Calculations on a surface O atom (bonded to 3 Hf; 3.2 Å below the adsorbate-free surface's top heavy atom; one of 2 alike) beside intact adsorbed Ta(NMe2)5 on fluorinated m-HfO2(-111) slab with 18.3 F atoms per nm² of surface (coverage 0.76 per nm²) with HSE06 ΔSCF on r2SCAN+rVV10 geometries (remark: its lab check passed, but had no case like this; the surface is metastable, as it has a lower form; a bond of the surface opens) yield an EB(O 1s) (adsorbate-free surface E_vac = 0, calibrated to one experimental line) of 537.73 eV and an oxygen 1s core-electron binding energy shift (ΔCEBE) from the same level in the substrate of -0.22 eV.
With HSE06 ΔSCF on r2SCAN+rVV10 geometries, we obtain for a surface O atom (bonded to H, and to Si of the adsorbate; accepting an H bond from O, donating an H bond to O; 0.3 Å above the adsorbate-free surface's top heavy atom) beside reacted SiH2Cl2 (split into ClH3OSi (with OH from the slab, with no bond to the surface) and Cl (on Al)) on hydroxylated α-Al2O3(0001) (5.1 terminal OH/nm², 5.1 bridging OH/nm²) (coverage 0.73 per nm²) (remark: its lab check passed, but had no case like this; other products may be lower) an EB(O 1s) (adsorbate-free surface E_vac = 0, calibrated to one experimental line) of 537.57 eV and an oxygen 1s core-electron binding energy shift (ΔCEBE) from the same level in the substrate of 1.08 eV.